Computed values

Calculations on an O atom (of a hydroxyl; neighbours Zn at 2.05 Å (which has 4 O), Ga at 2.06 Å (5 O), In at 2.59 Å (6 O); H at 0.976 Å; 0.98 Å from the defect) at interstitial H (charge +1; as a hydroxyl; nearest metals Ga at 2.4 Å, Zn at 2.5 Å, Zn at 2.6 Å, In at 2.9 Å and Zn at 2.9 Å) in melt-quenched amorphous InGaZnO4 (quench rate 270 K/ps) (broadening = 1 eV, energy calibrated to expt. ZnO peak) with r²SCAN with half a core hole (remark: such values missed their lab check; a learned potential made the glass; includes a lasting rearrangement of the glass) yield an onset of the O K-edge absorption (where the cross-section reaches 0.25 Mb) of 533.74 eV, a centroid of the O K-edge absorption (over 528 to 548 eV) of 539.76 eV, a peak energy of the O K-edge absorption (1st of 3 peaks) of 535.4 eV, a peak energy of the O K-edge absorption (2nd of 3 peaks) of 538.1 eV and a peak energy of the O K-edge absorption (3rd of 3 peaks) of 542.3 eV.
With r²SCAN with a full core hole, we obtain for a random O atom in amorphous oxide with a metal composition of In:Ga:Zn = 1:3:6 (in the absence of defects) (remark: such values missed their lab check; a learned potential made the glass) an onset of the O K-edge absorption (where the cross-section reaches 0.25 Mb, with 1 eV broadening, calibrated to ZnO's measured peak, mean over the 5 sites where it's bonded to 1 Ga and 3 Zn) of 532.56 eV, an onset of the O K-edge absorption (where the cross-section reaches 0.25 Mb, with 1 eV broadening, calibrated to ZnO's measured peak, mean over the 6 sites where it's bonded to 1 In, 1 Ga and 2 Zn) of 532.13 eV, an onset of the O K-edge absorption (where the cross-section reaches 0.25 Mb, with 1 eV broadening, calibrated to ZnO's measured peak, mean over the 3 sites where it's bonded to 1 In and 3 Zn) of 532.01 eV, a centroid of the O K-edge absorption (over 528 to 548 eV, with 1 eV broadening, calibrated to ZnO's measured peak, mean over 32 sites) of 538.60 eV, a centroid of the O K-edge absorption (over 528 to 548 eV, with 1 eV broadening, calibrated to ZnO's measured peak, lowest of 32 sites) of 538.15 eV and a centroid of the O K-edge absorption (over 528 to 548 eV, with 1 eV broadening, calibrated to ZnO's measured peak, highest of 32 sites) of 538.87 eV.